First-principles data

strontium manganese iron oxide (Sr2MnFeO6) in P4/mmm, neutral boron interstitial defect, supercell size: 40 atoms; HSE12s; cell spin magnetic moment: 31 μ_B; largest single-site spin moment (m_max): 4.051 μ_B
antifluorite Mg2Ge in Fm-3m, Cr substituting for Mg, 1 in 32; r2SCAN meta-GGA; cell spin magnetic moment: 4 μ_B; largest single-site spin moment (m_max): 3.934 μ_B
thortveitite-type In2Ge2O7 in C2/m, Mn substituting for Ge, 1 in 6; r2SCAN+rVV10; cell spin magnetic moment: 3 μ_B; largest single-site spin moment (m_max): 2.425 μ_B
rutile F2Mg, sulfur incorporated on the fluorine sublattice, -1% biaxial strain in the (001) plane, 1/16 doping; DFT-LDA; cell spin magnetic moment: 1 μ_B; largest single-site spin moment (m_max): 0.756 μ_B
intermetallic Mn2CoAl in F-43m, mercury incorporated on the aluminum sublattice, substituted fraction x = 1/8; HSE06 hybrid DFT (remark: doubtful: the run may have ended in a false, metastable or unconverged electronic or spin state); cell spin magnetic moment: 65 μ_B; largest single-site spin moment (m_max): 3.778 μ_B
NaCl-type SeSn, cobalt incorporated on the tin sublattice, substituted fraction x = 1/16; PBE0-1/3; cell spin magnetic moment: 3 μ_B; largest single-site spin moment (m_max): 2.631 μ_B
delafossite YCuO2 in R-3m, Si substituting for O, 1 in 14; PBEsol+U; cell spin magnetic moment: 2 μ_B; largest single-site spin moment (m_max): 0.937 μ_B
Ba3F3N in P21/m, selenium incorporated on the nitrogen sublattice, substituted fraction x = 1/4; DFT-LDA (remark: doubtful: the moment doesn't fit the electron count, so bands are partly filled on this k-mesh); cell spin magnetic moment: 0.701 μ_B; largest single-site spin moment (m_max): 0.014 μ_B
1T-HfS2 in P-3m1, ruthenium incorporated on the hafnium sublattice, substituted fraction x = 1/9; optB88-vdW; cell spin magnetic moment: 2 μ_B; largest single-site spin moment (m_max): 1.175 μ_B
gamma-GaSe, rhodium incorporated on the gallium sublattice (site 1 of 2), substituted fraction x = 1/14; r2SCAN+D3(BJ); cell spin magnetic moment: 2 μ_B; largest single-site spin moment (m_max): 1.060 μ_B
rubidium sodium indium fluoride (Rb2NaInF6) in Fm-3m, magnesium incorporated on the sodium sublattice, substituted fraction x = 1/4; DFT (PBEsol) (remark: doubtful); cell spin magnetic moment: 0.379 μ_B; largest single-site spin moment (m_max): 0.020 μ_B
Ba4Ta2O9 in P63/m, Bi substituting for Ba (site 3 of 3), 1 in 8; PBEsol+SOC (remark: doubtful: the moment doesn't fit the electron count, so bands are partly filled on this k-mesh); cell spin magnetic moment: 0.791 μ_B; largest single-site spin moment (m_max): 0.300 μ_B; maximum magnitude of the site-projected orbital moment: 0.034 μ_B
magnesium tin oxide (MgSn2O3) in Pmmn, neutral vacancy on the oxygen sublattice (2-fold site), supercell size: 24 atoms; r2SCAN+D3(BJ); cell spin magnetic moment: 0.000 μ_B; largest single-site spin moment (m_max): 0.000 μ_B
ilmenite CdSnO3 in R-3, neutral Cd-on-Sn antisite, 40-atom cell; DFT (PBEsol); cell spin magnetic moment: 2 μ_B; largest single-site spin moment (m_max): 0.231 μ_B
yttrium nickel silicide (YNi11Si) in C2/m, neutral nitrogen interstitial defect, supercell size: 26 atoms; DFT (PBEsol) (remark: doubtful); cell spin magnetic moment: 2.372 μ_B
intermetallic HfAuAl in F-43m, neutral hafnium self-interstitial, supercell size: 48 atoms; r2SCAN+D3(BJ)-ATM (remark: doubtful: the moment doesn't fit the electron count, so bands are partly filled on this k-mesh); cell spin magnetic moment: 2.778 μ_B; largest single-site spin moment (m_max): 0.981 μ_B
cesium magnesium zinc arsenide (CsMg2Zn2As3) in P-4m2, neutral arsenic-on-magnesium antisite, supercell size: 32 atoms; r2SCAN+D3(BJ); cell spin magnetic moment: 0.937 μ_B; largest single-site spin moment (m_max): 0.267 μ_B
ZrW2O8 in Pmn21, Ta substituting for Zr, 1 in 4; DFT (PBEsol) (remark: doubtful: the moment doesn't fit the electron count, so bands are partly filled on this k-mesh); cell spin magnetic moment: 0.749 μ_B; largest single-site spin moment (m_max): 0.140 μ_B
indium gallium phosphide (InGaP2) in R-3m, cadmium incorporated on the indium sublattice, substituted fraction x = 1/8; B3PW91 (remark: doubtful); cell spin magnetic moment: 0.000 μ_B; largest single-site spin moment (m_max): 0.000 μ_B
nickel rhodium fluoride (NiRhF6) in P312, neutral hydrogen interstitial defect, supercell size: 24 atoms; HLE17; cell spin magnetic moment: 7.998 μ_B; largest single-site spin moment (m_max): 1.721 μ_B
hexagonal perovskite BaNiO3, arsenic incorporated on the nickel sublattice, substituted fraction x = 1/6; r2SCAN meta-GGA; cell spin magnetic moment: 1 μ_B; largest single-site spin moment (m_max): 0.467 μ_B
Ge3N8SiSn2 in Pm, aluminum incorporated on the tin sublattice (site 1 of 2), substituted fraction x = 1/4; r2SCAN meta-GGA; cell spin magnetic moment: 1 μ_B; largest single-site spin moment (m_max): 0.178 μ_B
Cu3O8P2 in R3, antimony incorporated on the phosphorus sublattice (site 2 of 2), substituted fraction x = 1/4; r2SCAN-L (remark: not the ground state; doubtful: the moment doesn't fit the electron count, so bands are partly filled on this k-mesh); cell spin magnetic moment: 2.912 μ_B; largest single-site spin moment (m_max): 0.581 μ_B
zinc-blende GaN, manganese incorporated on the gallium sublattice, substituted fraction x = 1/16; HLE16; cell spin magnetic moment: 4 μ_B; largest single-site spin moment (m_max): 4.136 μ_B
intermetallic Pt3Ni5 in Cmmm, neutral oxygen interstitial defect, supercell size: 32 atoms; optPBE-vdW (remark: doubtful); cell spin magnetic moment: 16.25 μ_B
S6SeSn4Te in Cm, indium incorporated on the tin sublattice (next to 5 S and 1 Te), substituted fraction x = 1/8; DFT (PBEsol) (remark: doubtful: the moment doesn't fit the electron count, so bands are partly filled on this k-mesh); cell spin magnetic moment: 0.800 μ_B; largest single-site spin moment (m_max): 0.296 μ_B
wurtzite-kesterite Ag2S4SiZn, bismuth incorporated on the sulfur sublattice (site 4 of 4), substituted fraction x = 1/16; r2SCAN+rVV10; cell spin magnetic moment: 1 μ_B; largest single-site spin moment (m_max): 0.237 μ_B
AuIN2Sr4 in R-3m, neutral vacancy on the strontium sublattice (site 2 of 2), supercell size: 32 atoms; DFT (PBEsol); cell spin magnetic moment: 2 μ_B; largest single-site spin moment (m_max): 0.528 μ_B
GePt3Si2Ti3 in Imm2, vanadium incorporated on the titanium sublattice (site 1 of 2), substituted fraction x = 1/12; r2SCAN+rVV10; cell spin magnetic moment: 1 μ_B; largest single-site spin moment (m_max): 1.222 μ_B
RuFeIr4 in Pmmm, neutral Ir vacancy (next to 1 Fe, 7 Ir and 4 Ru), 36-atom cell; DFT (PBEsol) (remark: doubtful); cell spin magnetic moment: 12.19 μ_B
Fr2ScInCl6 in Fm-3m, neutral Fr interstitial, 30-atom cell; r2SCAN meta-GGA; cell spin magnetic moment: 0.998 μ_B; largest single-site spin moment (m_max): 0.431 μ_B
yttrium iron iodide (Y7FeI12) in R-3, zirconium incorporated on the yttrium sublattice (6-fold site), substituted fraction x = 1/14; r2SCAN meta-GGA (remark: doubtful); cell spin magnetic moment: 1 μ_B; largest single-site spin moment (m_max): 1.305 μ_B